Computed values

Compound & Symmetry & System & Theory & Result \\
\hline
V$_4$SiN$_3$ & P6$_3$/mmc & start: r²SCAN & G0W0@r2SCAN & lifetime of electrons at 2 eV by G0W0 2.3 fs; inelastic mean free path of electrons at 2 eV by G0W0 0.4 nm; lifetime of holes at 2 eV by G0W0 3.5 fs; inelastic mean free path of holes at 2 eV by G0W0 1.1 nm; inelastic mean free path of electrons at 5 eV by G0W0 0.3 nm \\
Sc5Hf3N8 & R-3m & - & r2SCAN meta-GGA & volume 11.4 Å³/atom \\